Simulation summary

formula & system & theory & μ [D] & orbital energy of the HOMO [eV] & calculated HOMO–LUMO gap [eV] & zero-point correction [kJ/mol] & S⦵(298 K) [J/(mol K)] & harmonic frequency of the strongest IR band [cm⁻¹] \\
\hline
gaseous Mg(acac)2(PMe3) & acac: acetylacetonato & PBE0-D3(BJ) & 3.15 & -6.16 & 5.37 & 891.9 & 725 & 1662 \\